Calculated properties

When Tl3PaU2Se6 in C2/m is calculated with r2SCAN+rVV10, the magnetic moment is 0.00 μB per atom. When orthorhombic BaAgGa₂Ge in No. 44 is calculated with r²SCAN, the mean Bader charge (Ba) is 1.24 e, the mean Bader charge (Ag) is -0.38 e, the mean Bader charge (Ga) is -0.09 e and the mean Bader charge (Ge) is -0.67 e. We ran r²SCAN on orthorhombic ordered Ta₁.₅Nb₀.₅Ru in No. 65 and found that its mean Bader basin volume (Ta) is 14.8 Å³, its mean Bader basin volume (Nb) is 15.5 Å³ and its mean Bader basin volume (Ru) is 19.0 Å³. We ran r²SCAN on hexagonal Nb₂Co₃Ga in No. 194 and found that its bulk modulus is 188 GPa. When orthorhombic CH₂ClI in No. 33 is calculated with r2SCAN+rVV10 shifted to the HSE06 gap, the refractive index at 589 nm (along a) is 1.82, the refractive index at 589 nm (along b) is 1.78 and the refractive index at 589 nm (along c) is 2.00. When rhombohedral Zr₂Mo₃Mn in No. 166 is calculated with r²SCAN, the volume is 17.7 Å³ per atom. We ran r²SCAN on marcasite-type MnSb₂ in No. 58 and found that its quadrupole coupling size (Sb) is 215 MHz and its highest NQR line (Sb) is 57.7 MHz. When tetragonal Zr₂PdAu in No. 123 is calculated with r²SCAN, the interband ε2 (0.5 eV) is 61, the interband ε2 (0.75 eV) is 48, the interband ε2 (1 eV) is 35, the interband ε2 (1.25 eV) is 21, the interband ε2 (1.5 eV) is 16 and the interband ε2 (2 eV) is 8.0. We ran r²SCAN on the 189Os Mössbauer spectrum of double perovskite Ca₂FeOsO₆ in No. 14 and found that its isomer shift against a source of ¹⁸⁹Ir (Os) is -0.17 mm/s. When orthorhombic SrPF in No. 63 is calculated with r²SCAN, the field gradient Vzz (Sr) is 0.67 ×10²¹ V/m², the field gradient's asymmetry (Sr) is 0.03, the quadrupole coupling size (Sr) is 4.97 MHz, the highest NQR line (Sr) is 0.828 MHz, the field gradient Vzz (P) is 10.6 ×10²¹ V/m² and the field gradient's asymmetry (P) is 0.07. We ran r²SCAN on monoclinic YHf₃Zr₂N₆ in No. 12 and found that its states at the Fermi level is 0.26 per eV per atom. We ran HSE06 on Cs3Mn2Br8 in R-3m and found that its sizes of the largest moments within atomic spheres (Mn) is 4.25 μB.